DFT results

Crystal  Theory  Result
WS2:Nb (N_Nb = 10^20.6 cm⁻³, T_growth = 850 °C, anion share = 0.85)  Ours   (r2SCAN)  decimal logarithm of the hole number density per cubic centimetre 20.60; supersaturation in energy terms -0.0799 eV
GaAs with 32% AlAs, doped with 10^18.5 cm⁻³ Be, grown at 900 °C with anion share 0.5  Ours   (r2SCAN)  decimal logarithm of the hole number density per cubic centimetre 18.41; compensating charge density (log10 of the value in cm⁻³) 12.59; decimal logarithm of the solubility in atoms per cubic centimetre 20.43; supersaturation in energy terms -0.913 eV
Ge with 25% Si, doped with 10^19.45 cm⁻³ In, grown at 425 °C  Ours   (r2SCAN)  decimal logarithm of the hole number density per cubic centimetre 19.45; acceptor level measured from the valence-band edge 0.0328 eV
4H-SiC grown at T = 2200 °C with anion share 1 and doped with Al to 10^20.2 cm^-3  VASP (PBEsol with hybrid band edges)  decimal logarithm of the hole number density per cubic centimetre 17.84; compensating charge density (log10 of the value in cm⁻³) 17.87; supersaturation in energy terms -0.126 eV